tetragonal WGe2 (space group I4/mmm); optB88-vdW; D(E) averaged from about 0.2 eV below to about 0.2 eV above EF: 0.327 states/eV per atom; mean carrier speed at the Fermi energy: 4.503 10⁵ m/s
SrS (space group Pm-3m); AFQMC; bulk modulus B: 59 GPa [experiment: SrS (Fm-3m): bulk modulus 58 GPa]
orthorhombic TlTaF8 (space group Amm2); hybrid DFT (HSE06); volume per atom: 14.0 Å3/atom
trigonal Cs2CeBr6 (space group P-3m1), at the lattice parameters of Cs2CeCl6; PET-OMat-S (machine-learned potential); Hill-averaged shear modulus GH: 8.00 GPa; E_VRH: 21.20 GPa; stiffness matrix element C11: 35.02 GPa; stiffness matrix element C12: 16.15 GPa; stiffness matrix element C13: 12.23 GPa; stiffness matrix element C33: 30.83 GPa